Task: estimate the r²SCAN result for Pt$_{3}$AgIn$_{2}$ (No. 123).
Answer: DOS within ~0.2 eV of E$_{F}$ 0.385 states/eV per atom, polycrystalline shear modulus in the Voigt-Reuss-Hill approximation 20.51 GPa, E$_{VRH}$ 59.03 GPa, elastic stiffness constant C$_{11}$ 165.4 GPa, elastic stiffness constant C$_{12}$ 163.2 GPa and elastic stiffness constant C$_{13}$ 152.8 GPa

Task: estimate the r²SCAN result for ordered Zr$_{0.5}$Ti$_{0.5}$TaN$_{2}$ (No. 25) ((001) in-plane biaxial strain of +2%, no out-of-plane cell relaxation).
Answer: DOS within ~0.2 eV of E$_{F}$ 0.356 states/eV per atom, energy relative to the unstrained structure 19.07 meV atom⁻¹ and ⟨σ$_{∥}$⟩ (tension positive) 13.88 GPa

Q: What does r2SCAN+SOC give for WAl$_{5}$ (No. 155) ((10$\bar{1}$0) in-plane biaxial strain of +2%, no out-of-plane cell relaxation)?
A: The DOS within ~0.2 eV of E$_{F}$ is 0.263 states/eV per atom, the energy relative to the unstrained structure is 12.73 meV atom⁻¹ and the ⟨σ$_{∥}$⟩ (tension positive) is 6.466 GPa.

Task: estimate the rMS-RPBEl result for Ti$_{5}$Ga$_{3}$ (No. 65).
Answer: DOS within ~0.2 eV of E$_{F}$ 0.886 states/eV per atom

Q: What does MS-B86bl give for Ge$_{2}$SnTe$_{4}$ (No. 12) (ε$_{biax}$ = -0.8% in the (001) plane)?
A: The DOS within ~0.2 eV of E$_{F}$ is 0.398 states/eV per atom.

Q: What does MS1 give for ordered Sb$_{2}$S$_{0.5}$Se$_{2.5}$ (No. 12)?
A: The DOS within ~0.2 eV of E$_{F}$ is 0.123 states/eV per atom.

Q: What does OFR2 give for SnSe$_{3}$ (No. 129)?
A: The DOS within ~0.2 eV of E$_{F}$ is 0.340 states/eV per atom.

Q: What does optPBE-vdW give for Zr$_{2}$TaMn$_{3}$ (No. 123) (+0.8% axial strain in the [001] direction)?
A: The DOS within ~0.2 eV of E$_{F}$ is 0.974 states/eV per atom and the max. atomic spin moment m$_{s}$ is 0.668 Bohr magnetons.

Q: What does TASK give for Ta$_{5}$Ni (No. 12)?
A: The DOS within ~0.2 eV of E$_{F}$ is 0.764 states/eV per atom.

Task: estimate the LDA result for Sc$_{2}$TaCo (No. 44) (ε$_{biax}$ = -1% in the (010) plane).
Answer: DOS within ~0.2 eV of E$_{F}$ 1.018 states/eV per atom and Fermi velocity averaged over the Fermi surface 2.353 10⁵ m/s

Task: estimate the optB86b-vdW result for CoCu$_{5}$ (No. 10).
Answer: DOS within ~0.2 eV of E$_{F}$ 0.537 states/eV per atom, spin polarization P close to the Fermi level -36.63 % and max. atomic spin moment m$_{s}$ 1.270 Bohr magnetons

Task: estimate the GGA-PBEsol result for Nd3Pt2In3 (P-62m) (remark: doubtful).
Answer: DOS within ~0.2 eV of E$_{F}$ 2.255 states/eV per atom